{"formula": "amorphous Al2O3 with 7.2 F per nm², with adsorbed B2H6", "case": "coverage 0.90 per nm², intact", "xc": "ωB97M-V//r2SCAN+rVV10", "remark": "not checked against measurements; one small patch, and a learned potential made the glass; the surface is metastable, as it has a lower form", "adsorption energy E_ads (negative = exothermic) [eV]": -0.56}
{"formula": "AlMe2Cl adsorbed on fluorinated β-Ga2O3(010), with 2.9 terminal F and 8.7 bridging F per nm²", "case": "coverage 0.73 per nm², intact", "xc": "ωB97M-V//r2SCAN+rVV10", "remark": "not checked against measurements; counts from the monomer, though the vapour can be largely dimers; the surface is metastable, as it has a lower form; at best metastable, as a reacted form is lower in r2SCAN+rVV10", "adsorption energy E_ads (negative = exothermic) [eV]": -2.34}
{"formula": "CF4/(2×2)-O/Ru(0001) with a quarter monolayer of hcp-site O", "case": "coverage 0.99 per nm², intact", "xc": "rev-vdW-DF2", "remark": "not checked against measurements", "adsorption energy E_ads (negative = exothermic) [eV]": -0.19}
{"formula": "HfCl4 adsorbed at the bare (111) facet of Cu2O", "case": "coverage 0.81 per nm², intact", "xc": "r2SCAN+rVV10", "remark": "not checked against measurements; partly dissociated, with a bond stretched by over 18%; the gap nearly closes, so it's sensitive to the cell and method; a bond of the surface opens", "adsorption energy E_ads (negative = exothermic) [eV]": -3.86}
{"formula": "SiMe3Cl adsorbed on bare monoclinic HfO2(001)", "case": "coverage 0.95 per nm², intact", "xc": "HSE06-D3//r2SCAN+rVV10", "remark": "not checked against measurements; the surface is metastable, as it has a lower form; at best metastable, as a reacted form is lower in r2SCAN+rVV10; a bond of the surface opens", "adsorption energy E_ads (negative = exothermic) [eV]": -1.56}
{"formula": "NMe3 adsorbed on amorphous SiO2 with 2.1 OSiMe3 and 2.1 OH per nm²", "case": "coverage 0.69 per nm², intact", "xc": "ωB97M-V//r2SCAN+rVV10", "remark": "not checked against measurements; one small patch, and a learned potential made the glass; the surface is metastable, as it has a lower form", "adsorption energy E_ads (negative = exothermic) [eV]": -0.48}
{"formula": "(CH3)2NNH2 adsorbed on N-terminated ε-TaN(10-11)", "xc": "rev-vdW-DF2", "remark": "this method missed its lab check", "E_ads (negative if bound) [eV]": -2.06, "energy of formation from CH4(g), NH3(g) and H2(g) [eV]": 1.33}
{"formula": "HBr on fluorinated cubic bixbyite In2O3(111) with F_br at 3.4 nm⁻²", "case": "coverage 0.56 per nm², intact", "xc": "ωB97M-V//r2SCAN+rVV10", "remark": "not checked against measurements; at best metastable, as a reacted form is lower in r2SCAN+rVV10", "adsorption energy E_ads (negative = exothermic) [eV]": -0.51}
{"formula": "CH3C(CH3)O adsorbed on Ni(111)", "xc": "rev-vdW-DF2", "remark": "this method missed its lab check", "E_ads (negative if bound) [eV]": -0.79, "energy of formation from CH4(g), H2O(g) and H2(g) [eV]": 2.08}
{"formula": "CH4(ads) on Mo(321)", "xc": "rev-vdW-DF2", "remark": "this method missed its lab check", "E_ads (negative if bound) [eV]": -0.23}
{"formula": "CH3CH(CH3)NCCH2 on Al/Ni-terminated NiAl(110)", "xc": "RPBE//rev-vdW-DF2", "remark": "the same calculation in rev-vdW-DF2 missed its lab check", "E_ads (negative if bound) [eV]": -0.39, "energy of formation from CH4(g), NH3(g) and H2(g) [eV]": 6.38}
{"formula": "adsorbed CH3Cl on bare Cu(111)", "case": "coverage 1.14 per nm², intact", "xc": "rev-vdW-DF2", "remark": "the same calculation in r2SCAN+rVV10 missed its lab check", "adsorption energy E_ads (negative = exothermic) [eV]": -0.32}